Calculated properties

SrBe2N2 (I4/mcm); a search for surface states (r2SCAN) (remark: may differ on a face or cut of like energy); surface band gap (semilocal DFT) 0.51 eV
Sm2MgS4 (Fd-3m); r2SCAN (remark: 4f levels left out); calculated band gap 1.99 eV